Within DFT (PBEsol), ordered Sr$_{0.75}$Ca$_{0.25}$Te (Cmmm) is found to have a maximum zone-centre phonon frequency ω$_{max}$ of the modelled cell of 177.8 cm⁻¹. Within MACE-MPA-0 (machine-learned potential), HfTaIn$_4$ (P4/mmm) is found to have a maximum zone-centre phonon frequency ω$_{max}$ of the modelled cell of 169.8 cm⁻¹ and a formation energy referenced to the P4/mmm phases of HfIn$_2$ and TaIn$_2$ of -1.120 meV/atom. Within HSE06 hybrid DFT, In$_2$SSe$_2$ (Cm) is found to have a maximum zone-centre phonon frequency ω$_{max}$ of the modelled cell of 351.6 cm⁻¹. Within r2SCAN meta-GGA, Rb$_3$ICl$_2$F$_6$ (C2/m) is found to have a maximum zone-centre phonon frequency ω$_{max}$ of the modelled cell of 454.1 cm⁻¹ and a formation energy referenced to the R$\bar{3}$m phases of RbClF$_2$ and RbIF$_2$ of 2.295 meV/atom.